Computed values

Calculations on the reaction OH* + BuSH → SBu* + H2O (BuSH = butanethiol) on a-SiO2 (4.1 OH/nm²) (1.45 nm² cell) with r²SCAN+rVV10 (remark: this method missed its lab check on barriers; one patch of a glass that a learned potential made; the slab has a lower form) yield an activation barrier from the adsorbed state of 1.61 eV and a TS energy relative to separated reactants of 0.67 eV. Calculations on rhenium at the gallium position in indium gallium zinc oxide in R3m, #160 with r²SCAN with HSE06 band edges (remark: spin-orbit coupling matters here, and is left out; less sure for a partly filled d or f shell; the host's gap may be too narrow) yield a transition level ε(2+/+) measured from the VBM of 2.26 eV, a transition level ε(2+/+) measured down from the CBM of 0.77 eV, a transition level ε(+/0) measured from the VBM of 2.78 eV and a transition level ε(+/0) measured down from the CBM of 0.24 eV. With ωB97M-V/SMD//B3LYP-D4, we obtain for the H3PO4 + Zr(OH)3(NH2) reaction leading to NH3 + Zr(OH)3(OP(O)(OH)2) in an aqueous medium (undissociated molecules at 1 mol/L in pure water, no explicit solvent) (remark: checked against only a few measurements) a reaction free energy at 25 °C of -89.6 kJ/mol and a Δ_rE (electronic) of -91.6 kJ/mol. With ωB97M-V with measured sublimation enthalpies, we obtain for the reaction Ru(C6H6)(chd)(g) + 24 O3(g) → Ru(s) + 12 CO2(g) + 7 H2(g) + 24 O2(g) (chd: 1,3-cyclohexadiene) (remark: this method missed its lab check) a ΔH_r at 298 K of -96.20 eV. Calculations on an interstitial molybdenum atom in tantalum(V) nitride in Cmcm, #63 (with chemical potentials relative to the elements of -0.08 eV for Mo) with r²SCAN with HSE06 band edges (remark: a lower state may be missing; an unsure finite-size correction; not checked against measurements) yield a charge-state +6 formation energy (E_F at the VB maximum) of -6.44 eV, a charge-state +5 formation energy (E_F at the VB maximum) of -5.66 eV, a charge-state +4 formation energy (E_F at the VB maximum) of -4.86 eV and a midgap formation energy of -0.32 eV. Calculations on 2H-MoSe2 (P63/mmc) containing 2.0×10²¹ cm⁻³ substitutional Ta_Mo defects (12.5% of Mo sites) (bulk layered crystal, periodic array of neutral dopants, at the undoped r2SCAN+rVV10 lattice, no spin-orbit coupling) with r²SCAN on r²SCAN+rVV10 geometries (remark: the same calculation in HSE06 missed its lab check; the sampled k-points may miss some valleys) yield an optical effective mass for the same hole doping modelled by a uniform neutralising background instead of dopants of 1.07 m_e and an unscreened plasma energy of the undoped host at the same hole concentration with a jellium background of 1.61 eV. With DD-RSH-CAM, we obtain for arsenic at the nitrogen position in α-silicon nitride in P31c, #159 (on the 6c site with 3 Si neighbours at a mean 1.73 Å) a transition level ε(2+/+) measured from the VBM of 1.58 eV, a transition level ε(2+/+) measured down from the CBM of 5.67 eV, a transition level ε(+/0) measured from the VBM of 1.90 eV, a transition level ε(+/0) measured down from the CBM of 5.35 eV, a transition level ε(0/2−) measured from the VBM of 5.60 eV and a transition level ε(0/2−) measured down from the CBM of 1.65 eV. Calculations on the band of the symmetric Mo-O stretch of O bonded to In and Mo (mixed with the skeletal bend at In bonded to six O; one mode per cell) at the reacting site after the step O-H* + MoO2Cl2 → O-MoO2Cl* + HCl on hydroxyl-bearing (111) face of In2O3 (bixbyite structure) with 3.4 OH per nm² in bridging sites (1.8 nm² cell) with GGA-PBEsol (remark: not checked against measurements; noisy force constants; the product may have lower forms) yield an out-of-plane IR intensity per cell of 82 km/mol. Calculations on the conversion of [Fe(H2O)6]²⁺ to dissolved [Fe(C4H4O6)(H2O)3] in water with uptake of one C4H4O6²⁻ and loss of 3 H2O (ligand, in any protonation state: L-tartrate) with PBE0-D3(BJ)/SMD//B3LYP-D4 with 12 explicit outer waters (remark: the same calculation in ωB97M-V/SMD missed its lab check; the method's mean absolute error on like measurements is 2.2 log units) yield a log10 K_assoc at T = 25 °C of 8.9. With B3LYP-D4/C-PCM, we obtain for the third transition state in the aqueous cleavage of the Si-O bond of Si(OH)3-OTi(OH)3 (a cluster model of a silicate of Ti) by H3PO4 (3 further explicit waters, etchant at 1 mol/L, associative path; at this point: Si-O breaks and H transfer) a Si–O distance to the leaving group of 2.280 Å and a magnitude of the imaginary frequency ν‡ of 141 cm⁻¹. Calculations on a Zn atom (bonded to 4 O; 3.63 Å from the defect) at an O vacancy (charge +2; the missing O was bonded to 2 In and 2 Zn; nearest metals Zn at 2.3 Å, In at 2.5 Å, In at 2.7 Å, Zn at 3.1 Å and Zn at 3.2 Å) in indium zinc oxide (amorphous, 1 In per 1 Zn) with r²SCAN (remark: not checked against measurements; a learned potential made the glass; without the cell's charged background, about 0.2 eV higher per unit of positive charge; with the core hole its sign may differ) yield an initial-state zinc 1s core-electron binding energy minus its mean value in the film without defects of 0.31 eV and an initial-state zinc 1s core-electron binding energy minus that of the same atom without the defect of 0.00 eV. With HSE06 ΔSCF on r²SCAN geometries, we obtain for a Zn atom (neighbours O at 1.89, 1.95 and 1.99 Å; H at 1.66 Å; nearest metal Zn at 3.10 Å; 1.66 Å from the defect) at an O vacancy holding two H (charge 0; as two H on metals; the missing O was bonded to 4 Zn; nearest metals Zn at 1.7 Å, Zn at 1.8 Å, Zn at 2.8 Å, Zn at 2.9 Å and Zn at 3.7 Å) in amorphous Ga-Zn oxide (Ga:Zn = 1:5) (remark: not checked against measurements; a learned potential made the glass) a Zn 2p binding energy relative to the average for zinc in the defect-free film of -0.15 eV.